Relaxed structures from a DFT study of these cases:
- an N dangling bond (backed by three Ga) with O in place of the N near the interface of Al2O3 on GaN(0001)
- an N dangling bond (backed by three Ga) near the interface of Al2O3 on GaN(0001)

They can include metastable forms and reference structures, such as a clean host or a free molecule. Learned potentials proposed many of the starting structures, and made any amorphous part.

A periodic cell (Al52Ga75H3N74O80), relaxed in HSE06:
284
Lattice="11.4785 0 0 -0.4415 11.47 0 -0.3313 -0.3754 23.6772" pbc="T T T"
N 7.86 5.5 0.046
N 0.792 10.091 0.042
N 8.727 2.446 0.113
N 2.53 4.003 0.078
N 10.955 4.784 0.127
N 0.34 1.686 0.194
N 4.75 6.265 0.171
N 6.961 8.57 0.155
N 3.917 9.381 0.186
N 1.688 7.066 0.256
N 10.044 7.834 0.292
N 9.139 10.892 0.283
O 6.542 0.17 0.397
Ga 5.169 1.476 0.68
Ga 2.166 2.192 0.702
Ga 7.356 3.741 0.678
Ga 4.317 4.464 0.749
Ga 2.544 10.628 0.746
Ga 10.473 3.005 0.77
Ga 1.228 5.243 0.801
Ga 9.578 6.005 0.803
Ga 6.556 6.756 0.772
Ga 3.487 7.579 0.818
Ga 0.342 8.358 0.834
Ga 5.671 9.83 0.838
Ga 10.96 11.338 0.799
Ga 8.299 0.73 0.865
Ga 8.686 9.084 0.887
N 5.182 1.449 2.671
N 2.113 2.203 2.672
N 10.503 2.974 2.72
N 7.398 3.73 2.678
N 4.309 4.492 2.712
N 1.23 5.265 2.743
N 6.532 6.789 2.732
N 2.542 10.624 2.71
N 10.954 11.375 2.74
N 8.296 0.695 2.789
N 9.614 6.017 2.753
N 3.439 7.566 2.755
N 0.355 8.332 2.769
N 8.725 9.093 2.809
N 5.649 9.85 2.773
Ga 3.432 0.938 3.346
Ga 5.641 3.219 3.336
Ga 6.509 0.188 3.358
Ga 0.354 1.699 3.358
Ga 8.729 2.488 3.376
Ga 2.551 3.978 3.36
Ga 10.944 4.751 3.386
Ga 7.842 5.501 3.36
Ga 4.764 6.275 3.357
Ga 1.675 7.045 3.393
Ga 10.06 7.804 3.391
Ga 6.959 8.568 3.41
Ga 3.869 9.358 3.377
Ga 0.797 10.114 3.402
Ga 9.182 10.884 3.405
N 6.519 0.182 5.313
N 3.424 0.936 5.305
N 0.349 1.693 5.316
N 8.742 2.472 5.33
N 5.645 3.226 5.296
N 2.542 3.983 5.318
N 10.945 4.749 5.339
N 7.85 5.517 5.312
N 4.76 6.29 5.311
N 1.666 7.042 5.341
N 10.065 7.807 5.341
N 3.867 9.357 5.326
N 0.786 10.106 5.346
N 6.969 8.587 5.351
N 9.188 10.88 5.35
Ga 5.189 1.447 5.947
Ga 4.316 4.5 5.926
Ga -0.085 -0.083 5.994
Ga 8.289 0.681 5.96
Ga 2.105 2.201 5.975
Ga 10.512 2.963 5.979
Ga 7.408 3.739 5.952
Ga 1.227 5.26 5.987
Ga 9.613 6.023 5.965
Ga 6.532 6.794 5.951
Ga 3.434 7.567 5.953
Ga 0.347 8.321 5.987
Ga 8.748 9.091 5.976
Ga 5.636 9.871 5.957
Ga 2.546 10.63 5.976
N -0.071 -0.095 7.949
N 8.295 0.67 7.913
N 5.176 1.451 7.894
N 2.098 2.201 7.935
N 10.522 2.952 7.94
N 7.415 3.741 7.901
N 4.314 4.512 7.87
N 9.61 6.021 7.915
N 6.543 6.813 7.895
N 3.428 7.573 7.902
N 0.35 8.313 7.941
N 8.768 9.09 7.925
N 5.634 9.882 7.904
N 2.535 10.629 7.924
N 1.219 5.26 7.958
Ga 8.739 2.454 8.537
Ga 5.636 3.235 8.502
Ga 2.572 3.979 8.543
Ga 4.77 6.3 8.489
Ga 6.979 8.617 8.513
Ga 3.865 9.364 8.538
Ga 6.513 0.203 8.552
Ga 3.424 0.932 8.582
Ga 0.351 1.67 8.63
Ga 10.907 4.748 8.578
Ga 7.845 5.529 8.556
Ga 1.679 7.056 8.575
Ga 10.068 7.788 8.584
Ga 0.793 10.084 8.613
Ga 9.196 10.88 8.576
N 5.633 3.258 10.427
N 4.785 6.321 10.411
N 6.992 8.67 10.444
N 6.49 0.251 10.499
N 3.4 0.929 10.538
N 8.742 2.459 10.472
N 2.601 3.979 10.504
N 7.816 5.535 10.518
N 10.073 7.755 10.537
N 3.855 9.378 10.478
N 9.221 10.888 10.523
N 0.347 1.639 10.627
N 10.877 4.746 10.552
N 1.7 7.031 10.559
N 0.805 10.02 10.578
Ga 7.393 3.721 11.047
Ga 1.225 5.219 11.004
Ga 10.475 2.932 11.141
Ga 4.379 4.558 11.069
Ga 6.515 6.873 11.066
Ga 3.493 7.589 11.082
Ga 8.777 9.111 11.088
Ga 5.634 9.925 11.057
Ga 8.284 0.676 11.164
Ga 5.15 1.524 11.162
Ga 2.125 2.218 11.205
Ga 2.541 10.616 11.208
Ga 9.536 6.023 11.27
Ga 0.342 8.238 11.252
Ga -0.507 11.272 11.294
H 8.325 0.643 12.704
O 1.093 5.035 12.835
O 6.593 7.394 12.829
O 4.804 1.938 12.933
O 7.315 3.375 12.871
O 4.762 4.777 12.918
O 3.89 7.509 12.882
O 9.084 8.967 12.918
O 5.336 9.995 12.873
O 1.838 2.466 13.045
O 10.392 3.01 13.078
O 9.037 6.141 13.132
O -0.24 10.713 13.092
O 2.561 10.841 13.095
O 0.23 7.858 13.163
Al 5.6 3.307 13.741
Al 8.15 7.679 13.66
Al 0.506 3.595 13.787
Al 5.303 8.383 13.802
Al 8.72 2.907 13.883
Al 4.032 6.075 13.913
Al 0.836 6.382 13.94
Al 4.171 10.889 13.935
Al 10.576 9.211 14.065
Al 1.133 11.143 14.31
Al 2.832 2.406 14.535
O 8.652 1.335 14.748
O -0.292 5.239 14.827
O 2.431 6.203 14.755
O 6.973 8.624 14.847
Al 9.336 5.743 14.912
O 5.526 0.473 15.007
O 4.118 3.589 15
O 4.259 9.42 14.972
O 5.09 6.865 15.052
O 9.643 7.628 15.103
O 0.415 0.788 15.175
O 3.035 0.754 15.224
O 6.653 2.98 15.221
O 8.97 4.025 15.178
O 0.709 9.632 15.236
O 9.447 10.252 15.211
Al 10.143 0.508 15.366
O 1.346 3.151 15.358
Al 7.019 1.174 15.583
O 7.528 5.946 15.662
Al 7.969 9.641 15.933
Al 6.504 7.327 16.118
Al 7.462 4.225 16.287
Al 4.496 0.841 16.495
Al 2.422 6.492 16.505
O 7.257 11.094 16.543
Al 0.62 1.978 16.635
Al -0.161 5.068 16.629
Al 4.345 3.959 16.728
Al 4.07 9.159 16.66
O 10.326 1.452 16.835
O 2.584 8.219 16.839
O 0.748 6.498 16.892
Al 0.974 9.096 16.89
O 9.73 5.828 16.961
Al 9.616 7.61 17.021
O 7.97 8.28 17.078
O 6.147 1.432 17.197
O 3.814 2.366 17.284
O 5.326 8.054 17.345
O 5.921 4.518 17.37
O 3.23 5.215 17.412
O 10.766 8.899 17.439
O -0.011 3.562 17.51
O 3.971 10.753 17.457
O 8.505 3.823 17.771
Al 9.556 2.459 18.025
Al 7.146 0.359 18.065
O 1.499 1.401 18.123
O 1.546 9.854 18.476
O 8.494 1.18 18.745
Al 9.059 5.359 18.698
Al 3.288 2.326 18.967
O 9.694 7.218 19.002
Al 5.066 7.683 19.061
Al 10.271 9.311 19.118
Al 1.528 -0.018 19.208
Al 5.887 4.641 19.197
O 5.903 10.792 19.24
O -0.635 11.026 19.315
Al 0.302 3.472 19.385
O 2.127 3.682 19.355
Al 2.926 5.322 19.375
O 4.645 6.017 19.419
O 3.737 8.812 19.418
O 8.68 10.122 19.364
Al 4.084 10.654 19.357
O 10.553 2.202 19.502
O 10.702 4.961 19.455
O 1.667 6.646 19.462
O 3.385 0.61 19.595
Al 9.854 0.504 19.68
O 4.791 3.287 19.67
O 7.532 5.202 19.709
Al 1.936 8.449 19.655
Al -0.203 6.668 19.818
O 6.486 8.101 19.94
Al 7.107 9.692 19.872
O 0.106 8.505 20.086
O 1.578 -0.277 21.141
O 6.74 2.143 21.318
O 0.534 3.628 21.314
O 3.043 5.139 21.304
O 3.96 10.62 21.302
O 9.312 0.633 21.412
Al 5.235 2.95 21.548
O 5.797 4.78 21.539
O 2.035 8.653 21.476
O 3.405 2.286 21.554
O 8.963 3.86 21.596
O 10.774 6.321 21.56
O 7.245 9.747 21.635
Al 3.169 0.456 21.669
Al 7.597 5.126 21.651
O 8.012 6.919 21.734
O 4.824 7.647 21.75
O 10.025 9.269 21.753
Al 0.473 9.597 21.768
Al 8.338 2.136 21.9
Al 2.234 3.644 21.862
Al 10.606 4.523 21.919
Al 6.626 8.074 21.889
Al 4.473 5.901 21.984
Al 3.664 9.015 22.004
Al 9.62 7.53 22.142
Al 8.751 10.48 22.139
H -0.014 1.29 22.853
H 1.352 6.719 22.915
N 3.112 0.506 23.653
N 5.269 2.849 23.656

A periodic cell (Al52Ga75H3N74O80, charge +1, net moment 1 μB), relaxed in HSE06:
284
Lattice="11.4785 0 0 -0.4415 11.47 0 -0.3313 -0.3754 23.6772" pbc="T T T"
N 0.791 10.091 0.044
N 8.725 2.447 0.114
N 2.528 4.003 0.076
N 10.952 4.784 0.126
N 7.857 5.5 0.05
N 0.338 1.686 0.194
N 4.748 6.265 0.172
N 6.96 8.569 0.158
N 3.915 9.381 0.186
N 1.686 7.066 0.256
N 10.042 7.834 0.295
N 9.137 10.893 0.284
O 6.54 0.17 0.406
Ga 5.167 1.476 0.672
Ga 2.165 2.193 0.694
Ga 7.353 3.741 0.671
Ga 4.314 4.463 0.742
Ga 2.543 10.628 0.739
Ga 10.471 3.007 0.762
Ga 1.226 5.242 0.793
Ga 9.575 6.005 0.797
Ga 6.554 6.756 0.767
Ga 3.485 7.579 0.812
Ga 0.34 8.358 0.829
Ga 5.669 9.83 0.832
Ga 10.958 11.338 0.793
Ga 8.298 0.731 0.859
Ga 8.684 9.085 0.882
N 5.18 1.448 2.673
N 2.112 2.202 2.671
N 10.503 2.974 2.72
N 7.397 3.73 2.679
N 4.308 4.492 2.712
N 1.23 5.264 2.741
N 6.532 6.789 2.733
N 2.541 10.623 2.71
N 10.954 11.374 2.74
N 8.296 0.695 2.79
N 9.614 6.016 2.754
N 3.438 7.565 2.754
N 0.355 8.331 2.769
N 8.724 9.092 2.81
N 5.647 9.849 2.773
Ga 6.508 0.186 3.35
Ga 3.431 0.937 3.34
Ga 5.641 3.217 3.329
Ga 4.764 6.273 3.35
Ga 0.354 1.698 3.352
Ga 8.73 2.488 3.37
Ga 2.55 3.976 3.353
Ga 10.944 4.75 3.379
Ga 7.843 5.5 3.354
Ga 1.674 7.043 3.387
Ga 10.06 7.803 3.385
Ga 6.959 8.567 3.404
Ga 3.869 9.357 3.37
Ga 0.796 10.112 3.397
Ga 9.183 10.884 3.399
N 6.519 0.182 5.311
N 3.423 0.936 5.303
N 0.348 1.693 5.315
N 8.742 2.472 5.329
N 5.644 3.226 5.294
N 2.54 3.983 5.317
N 10.944 4.748 5.338
N 7.85 5.517 5.311
N 4.759 6.29 5.309
N 1.665 7.041 5.34
N 10.064 7.807 5.34
N 6.969 8.587 5.349
N 3.865 9.356 5.325
N 0.784 10.105 5.345
N 9.187 10.88 5.349
Ga 5.185 1.448 5.943
Ga 7.406 3.74 5.95
Ga 4.313 4.501 5.924
Ga 6.529 6.796 5.949
Ga 11.391 -0.082 5.993
Ga 8.287 0.683 5.957
Ga 2.102 2.203 5.973
Ga 10.51 2.965 5.979
Ga 1.224 5.261 5.986
Ga 9.611 6.024 5.964
Ga 3.431 7.567 5.951
Ga 0.344 8.322 5.986
Ga 8.746 9.092 5.974
Ga 5.634 9.873 5.954
Ga 2.542 10.63 5.974
N -0.069 -0.096 7.948
N 8.296 0.668 7.91
N 5.176 1.449 7.89
N 2.098 2.199 7.934
N 10.524 2.95 7.939
N 7.417 3.739 7.897
N 4.314 4.51 7.867
N 9.611 6.019 7.914
N 6.544 6.811 7.892
N 3.428 7.571 7.899
N 0.35 8.311 7.939
N 8.769 9.089 7.923
N 5.633 9.88 7.901
N 2.534 10.627 7.922
N 1.219 5.258 7.956
Ga 8.743 2.45 8.541
Ga 5.64 3.231 8.503
Ga 2.575 3.975 8.548
Ga 4.774 6.295 8.492
Ga 6.983 8.613 8.517
Ga 3.868 9.359 8.541
Ga 6.517 0.199 8.554
Ga 3.427 0.928 8.587
Ga 0.354 1.666 8.638
Ga 10.909 4.745 8.585
Ga 7.849 5.525 8.562
Ga 1.681 7.051 8.58
Ga 10.071 7.783 8.59
Ga 0.794 10.079 8.62
Ga 9.2 10.876 8.581
N 5.635 3.256 10.422
N 4.787 6.318 10.41
N 6.992 8.669 10.443
N 6.492 0.248 10.494
N 3.401 0.926 10.536
N 8.745 2.455 10.472
N 2.603 3.977 10.504
N 7.818 5.534 10.517
N 10.074 7.752 10.538
N 3.855 9.375 10.475
N 9.225 10.885 10.522
N 0.35 1.636 10.627
N 10.878 4.744 10.552
N 1.702 7.029 10.557
N 0.807 10.016 10.578
Ga 1.225 5.218 11.012
Ga 7.394 3.72 11.053
Ga 4.38 4.556 11.078
Ga 6.515 6.873 11.076
Ga 3.493 7.588 11.089
Ga 8.776 9.111 11.098
Ga 5.632 9.925 11.066
Ga 8.283 0.675 11.171
Ga 5.151 1.524 11.166
Ga 2.126 2.217 11.215
Ga 10.476 2.931 11.152
Ga 2.541 10.614 11.216
Ga 9.536 6.022 11.283
Ga 0.341 8.236 11.264
Ga -0.506 11.272 11.306
H 8.322 0.62 12.708
O 1.094 5.037 12.838
O 6.599 7.399 12.83
O 4.803 1.941 12.927
O 7.317 3.369 12.868
O 4.77 4.778 12.916
O 3.896 7.51 12.881
O 9.087 8.965 12.919
O 5.33 10 12.874
O 1.838 2.468 13.046
O 10.392 3.011 13.079
O 9.04 6.139 13.134
O -0.238 10.712 13.094
O 2.559 10.836 13.092
O 0.233 7.854 13.161
Al 5.601 3.304 13.747
Al 8.154 7.68 13.672
Al 0.504 3.6 13.797
Al 5.306 8.389 13.81
Al 8.718 2.909 13.892
Al 4.04 6.077 13.916
Al 0.841 6.382 13.949
Al 4.164 10.896 13.944
Al 10.577 9.209 14.079
Al 1.134 11.139 14.32
Al 2.831 2.402 14.539
O 8.656 1.332 14.743
O -0.286 5.233 14.829
O 2.44 6.201 14.753
O 6.975 8.629 14.849
Al 9.341 5.743 14.921
O 5.532 0.479 15.004
O 4.122 3.586 14.996
O 4.261 9.425 14.974
O 5.095 6.87 15.052
O 9.643 7.63 15.101
O 3.044 0.743 15.212
O 0.421 0.783 15.187
O 6.662 2.981 15.216
O 8.973 4.028 15.181
O 0.705 9.62 15.234
O 9.447 10.255 15.213
Al 10.146 0.511 15.374
O 1.351 3.146 15.358
Al 7.025 1.174 15.585
O 7.532 5.951 15.659
Al 7.969 9.646 15.937
Al 6.507 7.331 16.124
Al 7.461 4.229 16.287
Al 4.504 0.842 16.497
Al 2.43 6.499 16.502
O 7.259 11.1 16.547
Al 0.621 1.988 16.644
Al -0.152 5.083 16.635
Al 4.341 3.96 16.726
Al 4.074 9.164 16.664
O 10.325 1.472 16.833
O 2.594 8.222 16.839
O 0.748 6.53 16.864
Al 0.971 9.076 16.889
O 9.735 5.83 16.96
Al 9.613 7.612 17.028
O 7.968 8.282 17.079
O 6.149 1.438 17.197
O 3.81 2.365 17.276
O 5.328 8.056 17.348
O 5.918 4.521 17.364
O 3.222 5.214 17.411
O 10.76 8.903 17.439
O 0.013 3.579 17.514
O 3.975 10.758 17.46
O 8.503 3.829 17.772
Al 9.542 2.46 18.031
Al 7.142 0.362 18.069
O 1.506 1.408 18.13
O 1.543 9.849 18.474
Al 9.057 5.361 18.702
O 8.491 1.18 18.751
Al 3.275 2.321 18.958
O 9.691 7.215 19.002
Al 5.065 7.684 19.062
Al 10.273 9.32 19.117
Al 1.53 -0.021 19.206
Al 5.883 4.641 19.191
O 5.903 10.793 19.243
O -0.634 11.034 19.311
Al 0.302 3.475 19.386
O 2.127 3.682 19.366
Al 2.923 5.324 19.376
O 4.642 6.017 19.419
O 3.737 8.813 19.424
O 8.682 10.124 19.374
Al 4.086 10.655 19.361
O 10.549 2.207 19.499
O 10.697 4.962 19.464
O 1.66 6.646 19.454
O 3.384 0.609 19.598
Al 9.855 0.507 19.684
O 4.788 3.286 19.664
O 7.526 5.202 19.709
Al 1.934 8.449 19.655
Al -0.208 6.671 19.823
O 6.486 8.103 19.943
Al 7.107 9.694 19.875
O 0.102 8.508 20.089
O 1.577 -0.279 21.142
O 6.737 2.139 21.322
O 0.53 3.625 21.317
O 3.038 5.144 21.306
O 3.96 10.621 21.306
O 9.314 0.637 21.416
Al 5.231 2.949 21.536
O 5.794 4.777 21.543
O 2.032 8.649 21.477
O 3.407 2.287 21.559
O 8.958 3.861 21.598
Al 7.592 5.125 21.644
O 10.774 6.324 21.565
O 7.244 9.748 21.639
Al 3.169 0.456 21.663
O 8.009 6.917 21.738
O 4.824 7.646 21.755
O 10.025 9.269 21.761
Al 0.471 9.595 21.765
Al 8.335 2.136 21.897
Al 2.233 3.644 21.852
Al 10.602 4.524 21.912
Al 6.624 8.073 21.885
Al 4.472 5.901 21.981
Al 3.663 9.014 21.999
Al 9.618 7.531 22.142
Al 8.75 10.481 22.136
H -0.017 1.29 22.852
H 1.35 6.72 22.915
N 3.11 0.506 23.654
N 5.268 2.848 23.66
